WTiBa3O8 in R3m, No. 160 was studied in r2SCAN, where its calculated density equals 5.84 g/cc, its E_hull (compound itself excluded from the hull) equals 50 meV per atom and its E_coh per atom equals 6.27 eV atom⁻¹.

Li8Mn2Pt3RuO16 in P1 was studied in r²SCAN+U, where its calculated density equals 6.16 g/cc and its E_hull (compound itself excluded from the hull) equals 63 meV per atom.